DFT results

We ran r²SCAN+rVV10 with HSE06 band edges on NaInSe₂ (011̄2) (R3̄m) grown on TaVO₅ (010) (Pnma) and found that its valence band lineup (NaInSe₂ measured from TaVO₅) is 1.59 eV and its conduction band lineup (NaInSe₂ measured from TaVO₅) is -0.12 eV.